{"compound": "Zn(0001) [P6_3/mmc] deposited on KLaTe2(10-14) [R-3m], coincidence cell 2", "method": "r2SCAN+rVV10", "smallest cross-interface atomic separation [Å]": 2.75, "interface dipole Δ [eV]": 0.636}
{"compound": "Re(0001) [P6_3/mmc] deposited on SiO2(01-11) [P3_221]", "method": "r2SCAN+rVV10", "smallest cross-interface atomic separation [Å]": 2.05, "interface dipole Δ [eV]": 0.482}
{"compound": "Ag(111) [Fm-3m] deposited on Ag2SeO4(001) [Fddd]", "method": "r2SCAN+rVV10", "smallest cross-interface atomic separation [Å]": 2.52, "interface dipole Δ [eV]": -1.37}
{"compound": "Cmcm ZrGe2(010) on F-43m InAs(100)", "method": "r2SCAN+rVV10", "smallest cross-interface atomic separation [Å]": 2.63, "interface dipole Δ [eV]": -1.87}
{"compound": "W(110) [Pm-3n] deposited on Ca3SnO(110) [Pm-3m]", "method": "r2SCAN+rVV10", "smallest cross-interface atomic separation [Å]": 2.18, "interface dipole Δ [eV]": 2.72}
{"compound": "Cu(110) [Fm-3m] deposited on BaZnF4(010) [Cmc2_1]", "method": "r2SCAN+rVV10", "smallest cross-interface atomic separation [Å]": 2.14, "interface dipole Δ [eV]": 0.981}
{"compound": "Ca(100) [Fm-3m] deposited on Ca2Ge(001) [Pnma]", "method": "r2SCAN+rVV10", "smallest cross-interface atomic separation [Å]": 2.99, "interface dipole Δ [eV]": 0.494}
{"compound": "Ca3PN(100) [Pm-3m] deposited on SiO2(001) [I-42d]", "method": "r2SCAN+rVV10", "smallest cross-interface atomic separation [Å]": 1.66}
{"compound": "R-3m PtCoO2(0001) on P63/mmc K3As(0001)", "method": "r2SCAN+rVV10", "smallest cross-interface atomic separation [Å]": 2.54, "interface dipole Δ [eV]": 5.72}
{"compound": "ScB12(100) [Fm-3m] deposited on BaO2(001) [I4/mmm]", "method": "r2SCAN+rVV10", "smallest cross-interface atomic separation [Å]": 1.37, "interface dipole Δ [eV]": 2.88}
{"compound": "I4/mcm Ir3Si(001) on R-3m Bi2Te3(0001)", "method": "r2SCAN+rVV10", "smallest cross-interface atomic separation [Å]": 2.64, "interface dipole Δ [eV]": 0.858}
{"compound": "IrGe(101) [Pnma] deposited on InSe(0001) [P6_3/mmc]", "method": "r2SCAN+rVV10", "smallest cross-interface atomic separation [Å]": 2.56, "interface dipole Δ [eV]": 0.495}
{"compound": "PaAs(100) [Fm-3m] deposited on RbPrSe2(10-14) [R-3m]", "method": "r2SCAN+rVV10", "smallest cross-interface atomic separation [Å]": 3.07, "interface dipole Δ [eV]": 0.489}
{"compound": "FeAl6(001) [Cmcm] deposited on MoS2(0001) [R3m]", "method": "r2SCAN+rVV10", "smallest cross-interface atomic separation [Å]": 2.40, "interface dipole Δ [eV]": -0.375}
{"compound": "Fm-3m Cu(110) on P-1 HfZrO4(001) [baddeleyite (001)], fit 2", "method": "r2SCAN+rVV10", "smallest cross-interface atomic separation [Å]": 1.92, "interface dipole Δ [eV]": 0.308}
{"compound": "Pt(111) [Fm-3m] deposited on RbLaS2(0001) [R-3m]", "method": "r2SCAN+rVV10", "smallest cross-interface atomic separation [Å]": 3.29, "interface dipole Δ [eV]": 3.32}